[PBEsol] delta-Pd₂Al₃ (space group P-3m1), +1.12% shear strain between [0001] and [11-20]: average DOS within approximately ±0.2 eV of the Fermi level = 0.231 states/eV per atom, ΔE vs. the undeformed cell = 0.408 meV/atom, shearing stress = 0.740 GPa
[SG4] Ga₅Al₂As₅Sb₂ (space group R3m), +4.5% uniaxial strain along [0001]: ΔE vs. the undeformed cell = 16.64 meV/atom, uniaxial stress (tension positive) = 4.921 GPa
[HSEsol] AgAuNiSn (space group P3m1), at 5 GPa: average DOS within approximately ±0.2 eV of the Fermi level = 0.261 states/eV per atom
[PBEsol] LaTlSe2 (space group R-3m): average volume per atom = 30.8 Å³/atom
[PBEsol0] ferroelectric LiTaO3 (space group R3c): calculated bandgap = 5.98 eV; vs observed: band gap = 4.7 eV
[OFR2] Zr₆AuSn (space group Pm-3): average volume per atom = 21.0 Å³/atom
[SevenNet-0 (machine-learned potential)] ThCr2Si2-type SmCo₂P₂, -0.8% uniaxial strain along [001]: ΔE vs. the undeformed cell = 0.250 meV/atom, uniaxial stress (tension positive) = -0.715 GPa
[r2SCAN] Ba3Al2O6 (space group I4/mmm): conduction-band effective mass = 1.04 m0